Computed values

β-Si3N4(0001) with 6.0 NH2 and 6.0 NH per nm², surface N atom (bonded to 2 H and Si, and to O of the adsorbate; level with the adsorbate-free surface's top heavy atom) beside adsorbed atomic O, coverage 0.67 per nm² by r²SCAN on r²SCAN+rVV10 geometries (remark: at best metastable, as a reacted form is lower) → ground-state q_Bader(N) -0.92 e, final-state partial charge on N from Bader analysis, including the charge of the core hole -1.02 e
third transition state for Si–N bond breaking in silicon nitride wet etching by aqueous OH⁻ (cluster model SiF3-NHSi(OH)3), 3 further explicit waters, etchant at 1 mol/L, associative path; at this point: 2 H transfers by ωB97M-V/SMD//B3LYP-D4 → bond order (Wiberg) of the Si–N linkage to the departing fragment 0.52, IAO atomic charge at the Si centre 1.92 e, IAO-derived partial atomic charge on the N being displaced -1.09 e
SiMe3Cl adsorbed on bare C54-TiSi2(001), molecular adsorption, coverage 0.64 nm⁻² by r²SCAN+rVV10 (remark: the thin slab distorts; the surface is metastable, as it has a lower form; at best metastable, as a reacted form is lower in r2SCAN+rVV10) → deformation energy of the surface 0.05 eV, adsorbate deformation energy 0.08 eV, interaction energy between the deformed adsorbate and the deformed surface -0.97 eV, E_c^nl contribution to E_ads -0.39 eV
the reaction CH3NH2* → CH3NH* + H* on Si-terminated TiSi(210) (axes b < c < a) by r²SCAN+rVV10//rev-vdW-DF2 (remark: the same calculation in rev-vdW-DF2 missed its lab check) → activation barrier relative to the adsorbed reactant 1.28 eV, E_TS relative to the gas-phase reactant -0.19 eV
underdense amorphous InGaZnO4 of density 5.53 g/cm³, In atom (bonded to 5 O and 1 H; to 6 O without the defect; 1.92 Å from the defect) at an O vacancy holding two H (charge 0; as two H on metals; the missing O was bonded to 2 In and 1 Zn; nearest metals In at 2.0 Å, Zn at 2.1 Å, In at 2.1 Å, Zn at 3.6 Å and Zn at 3.6 Å) by HSE06 on r²SCAN geometries (remark: such values missed their lab check, which had only other elements; a learned potential made the glass) → ¹¹⁵In NQCC (C_Q) -130 MHz
Ruddlesden-Popper Ba3Zr2O7, (001) film at +2% biaxial strain, space group Cmcm, the ideal Ruddlesden-Popper cell's axes a ≤ b by GGA-PBEsol (remark: the same calculation in PBEsol on the r2SCAN+rVV10 structure missed its lab check) → optical dielectric constant ε_opt (E ∥ a) 4.64, ion-clamped dielectric constant along b 4.64, optical permittivity ε_∞ along c 4.72
pristine Mo(110), inhibitor layer of N,N-dimethylaniline (bound by PhNMe2 → C8H10N* + ½ H2), 1.54 nm² of surface per supercell by rev-vdW-DF2//r²SCAN+rVV10 (remark: r2SCAN+rVV10 missed its lab check on layers' densities and losses; its electronic state is in doubt) → reaction energy per additional molecule on increasing the coverage from 2 to 2.6 nm⁻² 0.80 eV
amorphous indium gallium oxide with an atomic In:Ga ratio of 2:1, In atom (bonded to 5 O; to 6 O without the defect; 2.62 Å from the defect) at an O vacancy holding two H (charge +2; as one H on metal and a hydroxyl; the missing O was bonded to 3 In and 1 Ga; nearest metals In at 2.1 Å, Ga at 2.1 Å, In at 2.4 Å, In at 2.6 Å and In at 3.3 Å) by r²SCAN (remark: such values missed their lab check, which had only other elements; a learned potential made the glass) → ¹¹⁵In NQCC (C_Q) -219 MHz, quadrupolar asymmetry parameter η_Q 0.39
the gas-phase reaction ZnCl(NEt2) → Zn(NEt2) + Cl by a collision-limit estimate on r²SCAN-D4//PBE0-D3(BJ) (remark: not checked against measurements) → log10(k∞,max/s⁻¹) at 200 °C -32.3, log10(k∞,max/s⁻¹) at 300 °C -23.7, log10(k∞,max/s⁻¹) at 400 °C -17.6
reaction 52 TiAl(s) + Al(CH3CH(CH2)CH3)3(g) → 53/2 TiAl2(s) + 27/2 TiH2(s) + 12 TiC(s) by r²SCAN+rVV10//rev-vdW-DF2 (remark: this method missed its lab check, putting depositions too far uphill) → reaction energy without zero-point or thermal corrections -33.45 eV, free energy change of the reaction at 200 °C, 1 bar of each gas -32.12 eV, free energy change of the reaction at 300 °C, 1 bar of each gas -31.38 eV, free energy change of the reaction at 400 °C, 1 bar of each gas -30.69 eV
ordered InAs0.25P0.75 [#215], Mo_i, ordered phase of the alloy by r²SCAN+rVV10 (remark: the spin is unsure; a lower state may be missing) → Mo local moment for q = +3 (PAW sphere) 2.42 μB, Mo local moment for q = +2 (PAW sphere) 1.62 μB, Mo local moment for q = +1 (PAW sphere) 0.82 μB, Mo local moment for q = 0 (PAW sphere) 2.60 μB
clean Cu(111) vs. amorphous SiO2 with 4.1 OH/nm², initial uptake of HfCl4 after the inhibitor butylphosphonic acid (100 Pa; a full layer wherever it stays), precursor gas at 10 Pa by transition-state theory on r²SCAN+rVV10 (no better than guessing on published processes) (remark: this method missed its lab check on sticking probabilities; first steps on ideal surfaces, not a film's selectivity; one patch of a glass that a learned potential made; the limits are for a further step that takes 1 s or no time; the slab has a lower form; this approach missed its lab check on selectivity; uptake on Cu(111) is rough; uptake on SiO2 may be too high) → lower limit of log10 r_uptake(Cu(111)) − log10 r_uptake(SiO2) at 150 °C -15.8, lower limit of log10 r_uptake(Cu(111)) − log10 r_uptake(SiO2) at 250 °C -16.0, lower limit of log10 r_uptake(Cu(111)) − log10 r_uptake(SiO2) at 350 °C -16.1, upper bound of log_10(r_Cu(111)/r_SiO2), r = uptake rate, at 150 °C -8.9, upper bound of log_10(r_Cu(111)/r_SiO2), r = uptake rate, at 250 °C -7.9, upper bound of log_10(r_Cu(111)/r_SiO2), r = uptake rate, at 350 °C -7.2
dissociation of adsorbed IrCl3 into adsorbed IrCl2 and Cl on Ir(111) by harmonic transition-state theory on optB88-vdW//rev-vdW-DF2 (remark: the same calculation in rev-vdW-DF2 missed its lab check on barriers; a bond is so stretched that an adsorbate may be little more than its pieces; it probably has a faster way to split) → log10 of the backward rate constant in site⁻¹ s⁻¹ at 300 °C and unit coverages 6.6
2×1 Si(001) surface (clean except at the reaction site), band of the bend of SiH bonded to three Si (2 modes per cell) at the reacting site before the step H* + Cl* → HCl(g) (at neighbouring atoms of two dimers in one row (Si-H and Ge-Cl)), computational cell 2.4 nm² in area by r²SCAN+rVV10 (remark: not checked against measurements; this method's intensities are noisy on Si and Ge, and weak ones by twofold or more) → IR band intensity per simulation cell (electric field along the surface normal) 0.0 km/mol
dissociative electron attachment to gas-phase OsOCl3 yielding Cl⁻ and OsOCl2 by B2GP-PLYP-D3(BJ)//ωB97X-D3(BJ) (remark: not checked against measurements) → reaction threshold energy from thermochemistry at 0 K -0.97 eV
ferroelectric orthorhombic hafnium dioxide, V_O, charge -1, spin 1/2, on the O site with 4 Hf at a mean 2.18 Å, about C1 symmetry, nucleus: Hf with 6 O at 2.10 to 2.22 Å, 3.31 Å from the atom with the most spin by r²SCAN on HSE06 geometries (remark: hardly checked against measurements for such a metal; the electron may be partly the host's own; the orbital term is left out, and may be large; the isotropic part lacks core polarization) → isotropic component of the ¹⁷⁷Hf hyperfine tensor -22.7 MHz, ¹⁷⁷Hf anisotropic hyperfine parameter b (A∥ = a + 2b) 4.71 MHz